compound; system; functional; remark; Zn 1s BE shift (initial state only) vs. mean Zn BE of the defect-free film [eV]; Zn 1s binding energy shift without final-state effects, relative to the same atom in the absence of the defect [eV]
a-InGaZnO4 cooled at a rate of 270 × 10¹² K/s; "Zn atom (bonded to 4 O; 3.29 Å from the defect) at interstitial H (charge -1; as H on metal; nearest metals In at 1.8 Å, Zn at 2.1 Å, In at 2.8 Å, Ga at 3.1 Å and Zn at 3.3 Å)"; r²SCAN; "not checked against measurements; a learned potential made the glass; usually not the lowest form at this charge; includes a lasting rearrangement of the glass; without the cell's charged background, about 0.2 eV higher per unit of positive charge; with the core hole its sign may differ"; 0.34; 0.05